Calculated properties

We ran RPBE + harmonic transition-state theory on rescaled r2SCAN geometries and vibrations on O$_\text{i}$ diffusion in tantalum hemicarbide (P$\bar{3}$m1) (in the (001) plane, along the fastest axis) (remark: not checked against measurements; one saddle of the network is mostly a move of host atoms, with an assumed prefactor) and found that its log₁₀[D(100 °C)/(m² s⁻¹)] is -27.2, its log₁₀[D(400 °C)/(m² s⁻¹)] is -17.8, its log₁₀[D(800 °C)/(m² s⁻¹)] is -13.6, its Arrhenius activation energy E$_a$ of diffusion at 400 °C is 1.54 eV and its base-10 logarithm of the Arrhenius prefactor for diffusion in m²/s at 400 °C is -6.3. We ran RPBE + harmonic transition-state theory on rescaled r2SCAN geometries and vibrations on H migration by the interstitial mechanism in Ta4N5 (I4/m) (no tunneling, in the slowest direction, nearly isotropic) (remark: not checked against measurements) and found that its log₁₀[D(100 °C)/(m² s⁻¹)] is -30.5, its log₁₀[D(400 °C)/(m² s⁻¹)] is -19.4, its log₁₀[D(800 °C)/(m² s⁻¹)] is -14.3, its Arrhenius activation energy E$_a$ of diffusion at 400 °C is 1.84 eV and its base-10 logarithm of the Arrhenius prefactor for diffusion in m²/s at 400 °C is -5.6. When one additional O atom incorporated in an amorphous W$_{39}$Si$_{23}$N$_{38}$ matrix (average over simulation cells, without tunneling correction) is calculated with RPBE + harmonic transition-state theory on rescaled r2SCAN geometries and vibrations (remark: not checked against measurements; a most stable site has a host atom moved to another place, and a lower one may have been missed; a site's energy may be too low, if the glass itself settled; a cell of the glass isn't fully settled; the settled glass's own saddles weren't calculated, which makes the barrier unsure; a lower path may have been missed; for H in metallic glasses such barriers are mostly above the measured ones; a learned potential made the glass; may be off by several orders of magnitude), the common logarithm of the diffusion coefficient D (m² s⁻¹) at 25 °C is -61.2, the common logarithm of the diffusion coefficient D (m² s⁻¹) at 100 °C is -50.2 and the common logarithm of the diffusion coefficient D (m² s⁻¹) at 400 °C is -30.7. We ran r2SCAN + harmonic transition-state theory on He$_\text{i}$ diffusion in titanium aluminum nitride (TiAlN$_2$) (I4$_1$/amd) (along the [001] axis of maximum diffusivity) (remark: not checked against measurements; most of the impurity would be trapped at vacancies, so a measured diffusivity would be lower) and found that its log₁₀[D(100 °C)/(m² s⁻¹)] is -9.9, its log₁₀[D(400 °C)/(m² s⁻¹)] is -8.5, its log₁₀[D(800 °C)/(m² s⁻¹)] is -7.8, its Arrhenius activation energy E$_a$ of diffusion at 400 °C is 0.24 eV and its base-10 logarithm of the Arrhenius prefactor for diffusion in m²/s at 400 °C is -6.7. When C$_\text{i}$ diffusion in hafnium diboride (P6/mmm) (along [001], the slowest diffusion direction) is calculated with r2SCAN+rVV10 + harmonic transition-state theory on rescaled r2SCAN geometries and vibrations (remark: not checked against measurements; most of the impurity would be trapped at vacancies, so a measured diffusivity would be lower), the log₁₀[D(100 °C)/(m² s⁻¹)] is -34.8, the log₁₀[D(400 °C)/(m² s⁻¹)] is -21.9, the log₁₀[D(800 °C)/(m² s⁻¹)] is -15.9, the Arrhenius activation energy E$_a$ of diffusion at 400 °C is 2.15 eV and the base-10 logarithm of the Arrhenius prefactor for diffusion in m²/s at 400 °C is -5.8. When B migration by the interstitial mechanism in PtAl2 (Fm-3m) (at rest B takes a site of Pt and pushes that atom out) is calculated with r2SCAN+rVV10 + harmonic transition-state theory on rescaled r2SCAN geometries and vibrations (remark: not checked against measurements; the lowest interstitial has a host atom off its site, which may take a high barrier to reach; in the undisturbed crystal it would dissolve less, bind to vacancies much more strongly and perhaps move faster; reaching this path from the most stable site may cost more), the log₁₀[D(100 °C)/(m² s⁻¹)] is -27.5, the log₁₀[D(400 °C)/(m² s⁻¹)] is -18.1, the log₁₀[D(800 °C)/(m² s⁻¹)] is -13.8, the Arrhenius activation energy E$_a$ of diffusion at 400 °C is 1.56 eV and the base-10 logarithm of the Arrhenius prefactor for diffusion in m²/s at 400 °C is -6.5. We ran r2SCAN+rVV10 + harmonic transition-state theory on rescaled r2SCAN geometries and vibrations on O$_\text{i}$ diffusion in tantalum diboride (P6/mmm) (in the (001) plane, along the fastest axis) (remark: not checked against measurements; the real crystal is probably full of vacancies, unlike this ideal one; a lower path may have been missed; most of the impurity would be trapped at vacancies, so a measured diffusivity would be lower) and found that its log₁₀[D(100 °C)/(m² s⁻¹)] is -18.8, its log₁₀[D(400 °C)/(m² s⁻¹)] is -13.5, its log₁₀[D(800 °C)/(m² s⁻¹)] is -11.0, its Arrhenius activation energy E$_a$ of diffusion at 400 °C is 0.89 eV and its base-10 logarithm of the Arrhenius prefactor for diffusion in m²/s at 400 °C is -6.9. When F migration by the interstitial mechanism in Os (P63/mmc) (in the fastest direction, along [001]) is calculated with r2SCAN+rVV10 + harmonic transition-state theory on rescaled r2SCAN geometries and vibrations (remark: not checked against measurements; most of the impurity would be trapped at vacancies, so a measured diffusivity would be lower; reaching this path from the most stable site may cost more), the log₁₀[D(100 °C)/(m² s⁻¹)] is -21.2, the log₁₀[D(400 °C)/(m² s⁻¹)] is -14.5, the log₁₀[D(800 °C)/(m² s⁻¹)] is -11.3, the Arrhenius activation energy E$_a$ of diffusion at 400 °C is 1.12 eV and the base-10 logarithm of the Arrhenius prefactor for diffusion in m²/s at 400 °C is -6.0. When S migration by the interstitial mechanism in TaSi2 (P6222) (at rest S takes a site of Si and pushes that atom out, in the slowest direction, within the (001) plane) is calculated with r2SCAN + harmonic transition-state theory (remark: not checked against measurements; one saddle of the network is mostly a move of host atoms, with an assumed prefactor; most of the impurity would be trapped at vacancies, so a measured diffusivity would be lower; reaching this path from the most stable site may cost more), the log₁₀[D(100 °C)/(m² s⁻¹)] is -18.0, the log₁₀[D(400 °C)/(m² s⁻¹)] is -13.1, the log₁₀[D(800 °C)/(m² s⁻¹)] is -10.9, the Arrhenius activation energy E$_a$ of diffusion at 400 °C is 0.80 eV and the base-10 logarithm of the Arrhenius prefactor for diffusion in m²/s at 400 °C is -7.1. We ran PBEsol + harmonic transition-state theory on rescaled r2SCAN geometries and vibrations on Br$_\text{i}$ diffusion in titanium disilicide (Cmcm) (Br sitting on an Si site, Si displaced, lowest-diffusivity direction, parallel to [010]) (remark: not checked against measurements; the lowest interstitial has a host atom off its site, which may take a high barrier to reach; the small cell strains the saddle, raising its energy; the barrier for three-dimensional diffusion is at rougher settings; one hop wasn't confirmed by a DFT saddle, so a barrier may be higher; a lower path may have been missed; most of the impurity would be trapped at vacancies, so a measured diffusivity would be lower; reaching this path from the most stable site may cost more) and found that its log₁₀[D(100 °C)/(m² s⁻¹)] is -30.4, its log₁₀[D(400 °C)/(m² s⁻¹)] is -19.9, its log₁₀[D(800 °C)/(m² s⁻¹)] is -15.1, its Arrhenius activation energy E$_a$ of diffusion at 400 °C is 1.73 eV and its base-10 logarithm of the Arrhenius prefactor for diffusion in m²/s at 400 °C is -6.9. When H$_\text{i}$ diffusion in cobalt disilicide (Fm$\bar{3}$m) (ignoring quantum-mechanical tunneling) is calculated with r2SCAN + harmonic transition-state theory (remark: not checked against measurements), the log₁₀[D(100 °C)/(m² s⁻¹)] is -9.0, the log₁₀[D(400 °C)/(m² s⁻¹)] is -8.1, the log₁₀[D(800 °C)/(m² s⁻¹)] is -7.7, the Arrhenius activation energy E$_a$ of diffusion at 400 °C is 0.14 eV and the base-10 logarithm of the Arrhenius prefactor for diffusion in m²/s at 400 °C is -7.0. We ran r2SCAN + harmonic transition-state theory on rescaled RPBE geometries and vibrations on He$_\text{i}$ diffusion in cobalt (Fm$\bar{3}$m) (ferromagnetically ordered) (remark: not checked against measurements; this functional tends to overestimate metals' moments; most of the impurity would be trapped at vacancies, so a measured diffusivity would be lower) and found that its log₁₀[D(100 °C)/(m² s⁻¹)] is -6.6, its log₁₀[D(400 °C)/(m² s⁻¹)] is -6.5, its log₁₀[D(800 °C)/(m² s⁻¹)] is -6.4, its Arrhenius activation energy E$_a$ of diffusion at 400 °C is 0.02 eV and its base-10 logarithm of the Arrhenius prefactor for diffusion in m²/s at 400 °C is -6.3. We ran r2SCAN+rVV10 + harmonic transition-state theory on rescaled r2SCAN geometries and vibrations on I$_\text{i}$ diffusion in titanium monosilicide (Pnma) (I sitting on an Si site, Si displaced, lowest-diffusivity direction, parallel to [010]) (remark: not checked against measurements; the lowest interstitial has a host atom off its site, which may take a high barrier to reach; in the undisturbed crystal it would dissolve less, bind to vacancies much more strongly and perhaps move faster; the small cell strains the interstitial, raising its energy; the small cell strains the saddle, raising its energy; one saddle of the network is mostly a move of host atoms, with an assumed prefactor; most of the impurity would be trapped at vacancies, so a measured diffusivity would be lower) and found that its log₁₀[D(100 °C)/(m² s⁻¹)] is -42.5, its log₁₀[D(400 °C)/(m² s⁻¹)] is -26.6, its log₁₀[D(800 °C)/(m² s⁻¹)] is -19.4, its Arrhenius activation energy E$_a$ of diffusion at 400 °C is 2.62 eV and its base-10 logarithm of the Arrhenius prefactor for diffusion in m²/s at 400 °C is -7.0. We ran RPBE + harmonic transition-state theory on rescaled r2SCAN geometries and vibrations on He$_\text{i}$ diffusion in trimolybdenum silicide (Pm$\bar{3}$n) (remark: not checked against measurements; most of the impurity would be trapped at vacancies, so a measured diffusivity would be lower) and found that its log₁₀[D(100 °C)/(m² s⁻¹)] is -9.9, its log₁₀[D(400 °C)/(m² s⁻¹)] is -8.4, its log₁₀[D(800 °C)/(m² s⁻¹)] is -7.8, its Arrhenius activation energy E$_a$ of diffusion at 400 °C is 0.24 eV and its base-10 logarithm of the Arrhenius prefactor for diffusion in m²/s at 400 °C is -6.6. When one additional S atom incorporated in an amorphous Ta$_{36}$Si$_{14}$N$_{50}$ matrix (average over simulation cells, without tunneling correction) is calculated with r2SCAN + harmonic transition-state theory (remark: not checked against measurements; a cell of the glass isn't fully settled; the settled glass's own saddles weren't calculated, which makes the barrier unsure; a most stable site has a host atom moved to another place, and a lower one may have been missed; mostly host atoms move at a saddle, so the prefactor is poor; leaves out a cell with no converged saddle; for H in metallic glasses such barriers are mostly above the measured ones; a learned potential made the glass; may be off by several orders of magnitude), the common logarithm of the diffusion coefficient D (m² s⁻¹) at 25 °C is -69.7, the common logarithm of the diffusion coefficient D (m² s⁻¹) at 100 °C is -57.0 and the common logarithm of the diffusion coefficient D (m² s⁻¹) at 400 °C is -34.7. When I migration by the interstitial mechanism in TiAl3 (I4/mmm) (at rest I takes a site of Al and pushes that atom out, in the slowest direction, nearly isotropic) is calculated with PBEsol + harmonic transition-state theory on rescaled r2SCAN geometries and vibrations (remark: not checked against measurements; the lowest interstitial has a host atom off its site, which may take a high barrier to reach; a lower, broken-up form of the interstitial isn't counted; the small cell strains the saddle, raising its energy; one saddle of the network is mostly a move of host atoms, with an assumed prefactor; a lower path may have been missed; most of the impurity would be trapped at vacancies, so a measured diffusivity would be lower; reaching this path from the most stable site may cost more), the log₁₀[D(100 °C)/(m² s⁻¹)] is -37.3, the log₁₀[D(400 °C)/(m² s⁻¹)] is -23.8, the log₁₀[D(800 °C)/(m² s⁻¹)] is -17.5, the Arrhenius activation energy E$_a$ of diffusion at 400 °C is 2.25 eV and the base-10 logarithm of the Arrhenius prefactor for diffusion in m²/s at 400 °C is -6.9. When O migration by the interstitial mechanism in ZrB2 (P6/mmm) (in the slowest direction, along [001]) is calculated with PBEsol + harmonic transition-state theory on rescaled r2SCAN geometries and vibrations (remark: not checked against measurements), the log₁₀[D(100 °C)/(m² s⁻¹)] is -20.2, the log₁₀[D(400 °C)/(m² s⁻¹)] is -14.3, the log₁₀[D(800 °C)/(m² s⁻¹)] is -11.6, the Arrhenius activation energy E$_a$ of diffusion at 400 °C is 0.97 eV and the base-10 logarithm of the Arrhenius prefactor for diffusion in m²/s at 400 °C is -7.1. When Cl$_\text{i}$ diffusion in vanadium aluminum carbide (P6$_3$/mmc) (along [001], the slowest diffusion direction) is calculated with r2SCAN + harmonic transition-state theory (remark: not checked against measurements; one saddle of the network is mostly a move of host atoms, with an assumed prefactor; most of the impurity would be trapped at vacancies, so a measured diffusivity would be lower), the log₁₀[D(100 °C)/(m² s⁻¹)] is -69.9, the log₁₀[D(400 °C)/(m² s⁻¹)] is -41.1, the log₁₀[D(800 °C)/(m² s⁻¹)] is -27.8, the Arrhenius activation energy E$_a$ of diffusion at 400 °C is 4.77 eV and the base-10 logarithm of the Arrhenius prefactor for diffusion in m²/s at 400 °C is -5.4. When an extra He atom in amorphous WSi2 (mean over cells, no tunneling) is calculated with r2SCAN + harmonic transition-state theory (remark: not checked against measurements; a most stable site has a host atom moved to another place, and a lower one may have been missed; for H in metallic glasses such barriers are mostly above the measured ones; a learned potential made the glass; may be off by several orders of magnitude), the common logarithm of the diffusion coefficient D (m² s⁻¹) at 25 °C is -50.2, the common logarithm of the diffusion coefficient D (m² s⁻¹) at 100 °C is -41.4 and the common logarithm of the diffusion coefficient D (m² s⁻¹) at 400 °C is -25.9. When Ar migration by the interstitial mechanism in TiAl (P4/mmm) (in the slowest direction, along [001]) is calculated with PBEsol + harmonic transition-state theory on rescaled r2SCAN geometries and vibrations (remark: not checked against measurements; run without spin, though r2SCAN would give the crystal moments; most of the impurity would be trapped at vacancies, so a measured diffusivity would be lower; reaching this path from the most stable site may cost more), the log₁₀[D(100 °C)/(m² s⁻¹)] is -24.4, the log₁₀[D(400 °C)/(m² s⁻¹)] is -16.2, the log₁₀[D(800 °C)/(m² s⁻¹)] is -12.4, the Arrhenius activation energy E$_a$ of diffusion at 400 °C is 1.37 eV and the base-10 logarithm of the Arrhenius prefactor for diffusion in m²/s at 400 °C is -6.0. When B$_\text{i}$ diffusion in tungsten (Pm$\bar{3}$n) is calculated with r2SCAN + harmonic transition-state theory (remark: this method missed its lab check on diffusivities), the log₁₀[D(100 °C)/(m² s⁻¹)] is -15.6, the log₁₀[D(400 °C)/(m² s⁻¹)] is -11.6, the log₁₀[D(800 °C)/(m² s⁻¹)] is -9.7, the Arrhenius activation energy E$_a$ of diffusion at 400 °C is 0.66 eV and the base-10 logarithm of the Arrhenius prefactor for diffusion in m²/s at 400 °C is -6.6. When one additional O atom incorporated in an amorphous WN matrix (average over simulation cells, without tunneling correction) is calculated with PBEsol + harmonic transition-state theory on rescaled r2SCAN geometries and vibrations (remark: not checked against measurements; one hop may have a higher saddle; an unconverged hop may be higher; mostly host atoms move at a saddle, so the prefactor is poor; leaves out a cell with no converged saddle; for H in metallic glasses such barriers are mostly above the measured ones; a learned potential made the glass; may be off by several orders of magnitude), the common logarithm of the diffusion coefficient D (m² s⁻¹) at 25 °C is -47.8, the common logarithm of the diffusion coefficient D (m² s⁻¹) at 100 °C is -39.5 and the common logarithm of the diffusion coefficient D (m² s⁻¹) at 400 °C is -24.9. We ran RPBE + harmonic transition-state theory on rescaled r2SCAN geometries and vibrations on S$_\text{i}$ diffusion in dimolybdenum carbide (Pbcn) (S sitting on an C site, C displaced, lowest-diffusivity direction, parallel to [010]) (remark: not checked against measurements; the lowest interstitial has a host atom off its site, which may take a high barrier to reach; in the undisturbed crystal it would dissolve less, bind to vacancies more strongly and perhaps move faster; one saddle of the network is mostly a move of host atoms, with an assumed prefactor; most of the impurity would be trapped at vacancies, so a measured diffusivity would be lower; reaching this path from the most stable site may cost more) and found that its log₁₀[D(100 °C)/(m² s⁻¹)] is -40.2, its log₁₀[D(400 °C)/(m² s⁻¹)] is -25.4, its log₁₀[D(800 °C)/(m² s⁻¹)] is -18.6, its Arrhenius activation energy E$_a$ of diffusion at 400 °C is 2.45 eV and its base-10 logarithm of the Arrhenius prefactor for diffusion in m²/s at 400 °C is -7.1. We ran r2SCAN+rVV10 + harmonic transition-state theory on rescaled r2SCAN geometries and vibrations on He$_\text{i}$ diffusion in dinickel silicide (Pnma) (along the [010] axis of maximum diffusivity) (remark: not checked against measurements; an unconverged hop may be higher; most of the impurity would be trapped at vacancies, so a measured diffusivity would be lower) and found that its log₁₀[D(100 °C)/(m² s⁻¹)] is -11.0, its log₁₀[D(400 °C)/(m² s⁻¹)] is -8.7, its log₁₀[D(800 °C)/(m² s⁻¹)] is -7.6, its Arrhenius activation energy E$_a$ of diffusion at 400 °C is 0.38 eV and its base-10 logarithm of the Arrhenius prefactor for diffusion in m²/s at 400 °C is -5.9.